Calculated properties

| compound | symmetry | case | method | remark | result |
|---|---|---|---|---|---|
| Se6TaTe2W3 | P3m1 | As_Te (next to 3 Ta), on 1 of 6 sublattice sites | optB88-vdW | doubtful: it includes the strain energy of another functional's geometry | ΔE_sub 0.41 eV |
| Ti2VFe | P4/mmm | Mn substituting for V, 1 in 8 | OFR2 | - | electronic density of states near the Fermi level (within about 0.4 eV) 0.915 states/eV per atom |
| Al12V | Im-3 | Hg_Al, on 1 of 24 sublattice sites | DFT (LDA) | - | electronic density of states near the Fermi level (within about 0.4 eV) 0.538 states/eV per atom |
| Li2TaO3 | C2/m | (010) surface, 4.4 Å film | DFT (PBEsol) | - | surface energy per unit area 2.03 J m⁻² |
| BiSb3SeTe5 | - | neutral Bi-on-Te antisite (site 3 of 5) in a sheet, 20-atom cell, from the pure elements | DFT (LDA) | doubtful: it includes the strain energy of another functional's geometry | defect formation energy 1.24 eV |
| Pt2Th | I4/mmm | - | SOGGA | - | electronic density of states near the Fermi level (within about 0.2 eV) 0.322 states/eV per atom |
| Al3Zn | C2/m | Ga_Zn, on 1 of 9 sublattice sites | DFT (r2SCAN) | - | lattice parameter a 4.886 Å; b 2.815 Å; c lattice constant 9.241 Å; average bond length at the dopant site (12 nearest neighbors) 2.814 Å; per-atom volume change ΔV/V0 0.371 % |
| B1 zirconium carbide | - | Ge_C, on 1 of 16 sublattice sites | r²SCAN+SOC | - | electronic density of states near the Fermi level (within about 0.4 eV) 0.148 states/eV per atom |
| Mg2MnSe3 | Imm2 | - | optPBE-vdW | not the ground state | average electron effective mass 1.95 m0 |
| perovskite strontium ferrate(IV) | - | La_Sr, on 1 of 7 sublattice sites | r²SCAN+rVV10 | doubtful: it includes the strain energy of another functional's geometry | ΔE_sub -2.79 eV |
| Pb4Se2SnTe3(010) | Cm | 4.4 Å slab | r²SCAN+rVV10 | - | calculated energy band gap 1.49 eV |
| IPSrZr(11-20) | R3m | 4.0 Å slab | hybrid DFT (HSE06) | - | calculated minimum direct band gap 0.404 eV |